Calculated properties

PBEsol+D3 run on As₂S₃, 2D form finished: ionization energy = 5.52 eV
GGA-PBE run on WMoS4, sheet finished: ionization energy = 5.81 eV
GGA-PBEsol run on ZrHfS₄, 2D form finished: ionization energy = 6.33 eV
r²SCAN run on MoSSe, 2D form finished: ionization energy = 5.82 eV
HSE06@PBE run on HfPt2SSe5, sheet, +2% uniaxial strain along a shortest lattice vector (remark: doubtful) finished: ionization energy = 5.98 eV
DFT-LDA run on Ge₂SeTe, 2D form, +6% biaxial strain in its plane finished: ionization energy = 5.02 eV
HSE run on SnZrS₂Se₂, 2D form (remark: doubtful) finished: ionization energy = 6.70 eV
MS2 run on GaS, sheet finished: ionization energy = 6.47 eV